DFT results

GGA-PBEsol predicts that ordered In0.5Al0.5P0.5As0.5 (Pmm2) (+5.4% shear, axes [100] and [010]) has an electron effective mass m* of 0.10 mₑ. r²SCAN predicts that CsAgMgSe2 (P-4m2) has a volume per atom of 31.4 A^3/atom. GGA-PBEsol predicts that Sn3C2Ge (P3m1) (-3.6% biaxial strain in the (0001) plane, other dimensions held) has an average nearest-neighbour interatomic distance of 2.223 angstrom, a smallest first-neighbour distance of carbon of 2.154 angstrom and a longest C bond length in the first coordination shell of 2.190 angstrom. HSE06@PBE predicts that a sheet of InS (on the lattice of InSe) has a computed VBM–CBM gap of 1.71 eV. GGA-PBEsol predicts that ordered RbTa0.5Nb0.5O3 (Pm) has an electron effective mass m* of 0.53 mₑ. PBE+D3(BJ) predicts that Te-I (biaxially strained by -2.4% in the (0001) plane, cell otherwise fixed) has a lowest ω_opt(Γ) (< 0 if imaginary) of 82.67 cm^-1. DFT-LDA predicts that CaPt5 (P6/mmm) (biaxially strained by +2% in the (11-20) plane, cell otherwise fixed) has a DOS within ~0.2 eV of EF of 0.621 states/eV per atom. r²SCAN predicts that Pd2Si (P-62m) has a DOS within ~0.2 eV of EF of 0.194 states/eV per atom.